DFT (r2SCAN) gives the (110) surface of Ba2Si2Te [Fd-3m] (remark: perhaps lowered by a distortion) a surface energy of 0.38 J/m2.